First-principles data

Task: estimate the PBEsol result for Zr<sub>3</sub>ScInGa (space group P3m1, trigonal).
Answer: average DOS within approximately ±0.4 eV of the Fermi level 1.098 states/eV per atom

Q: What does PBEsol give for Bi substituting for Si in CaF2-type CoSi<sub>2</sub> (1-in-16 replacement)?
A: The average DOS within approximately ±0.4 eV of the Fermi level is 0.312 states/eV per atom.

Task: estimate the PBEsol result for zinc-blende Si<sub>0.5</sub>Sn<sub>0.5</sub> (110) (10.6 Å thick hydrogen-passivated film).
Answer: ionisation energy 4.49 eV

Task: estimate the PBE result for Ga substituting for Pt (next to 2 Ge, 2 Ni, 2 Pt and 4 Si) in PtNiGeSi (space group Pm, monoclinic) (1-in-8 replacement).
Answer: energy of substitution 2.33 eV

Q: What does PET-MAD-S 1.6 (machine-learned potential) give for Cu<sub>6</sub>Zn (space group R-3m, rhombohedral)?
A: The average volume per atom is 11.8 Å³ per atom.

Task: estimate the PBE result for HfSiC<sub>2</sub> (space group R3m, rhombohedral) (remark: doubtful).
Answer: static k value 16.8

Q: What does RPBE give for RbZnBr3 (space group P63/mmc) (remark: doubtful)?
A: The hole effective mass m<sub>h</sub>* harmonically averaged over directions is 1.587 m₀.

Task: estimate the PBEsol result for Sb substituting for Sn (site 3 of 5) in Sn5Ge4Si (space group Cm) (1 in 15).
Answer: energy of substitution 0.31 eV